DFT results

At the r2SCAN+rVV10 level, a free-standing (-111) film of 5 cation layers cut from monoclinic (P21/c) ZrO2 (bare) (remark: the same calculation in HSE06 missed its lab check; the k-mesh can miss a band edge) shows an E_vac − E_VBM(bulk) averaged over both surfaces of 7.16 eV.
At the r2SCAN+rVV10 level, a slab model of the antipolar orthorhombic Pbca Hf0.5Zr0.5O2 (010) surface (free-standing, 6 cation layers) (indexed with a = 10.0 Å, b = 5.2 Å, c = 5.1 Å, alternating Hf/Zr planes, +1.5% in-plane biaxial strain, unpassivated) (remark: not checked against measurements; the k-mesh can miss a band edge) shows an ionization potential (IP) at the face with the higher vacuum level of 8.14 eV, an ionisation energy on the lower-vacuum-level side of 8.09 eV, an electron affinity of the surface with the higher vacuum level of 4.54 eV, an EA (lower-vacuum-level face) of 4.49 eV and a calculated band gap (counting any surface states) of 3.60 eV.
According to one-shot HSE06 on r2SCAN+rVV10 orbitals and geometries, a free-standing (111) slab of monoclinic (P21/c) HfO2 with 5 cation layers (NH3 adsorbed on both faces, 3 per 49 Å² on each) (remark: this method missed its lab check; sensitive to the arrangement of H; the k-mesh can miss a band edge) has an E_vac − E_VBM(bulk) averaged over both surfaces of 5.21 eV.
At the HSE06 on r2SCAN+rVV10 geometries level, a self-standing TiO2(100) film of 6 cationic layers derived from the bulk brookite structure (1 adsorbed NH3 per face per 28 Å² surface unit cell, indices based on a 9.2 × 5.4 × 5.1 Å unit cell) (remark: this method missed its lab check; sensitive to the arrangement of H; the k-mesh can miss a band edge) shows an E_vac − E_VBM(bulk) averaged over both surfaces of 6.86 eV.
At the one-shot HSE06 on r2SCAN+rVV10 orbitals and geometries level, an unsupported GaN(110) film (NaCl structure, Fm-3m, 12 cation layers) (unpassivated) (remark: not checked against measurements; it may have no barrier to the lower form; only metastable; the k-mesh can miss a band edge) shows an ionization energy averaged over both surfaces of 6.07 eV, an electron affinity E_vac − E_C (avg. of both sides) of 3.82 eV and a calculated band gap (counting any surface states) of 2.24 eV.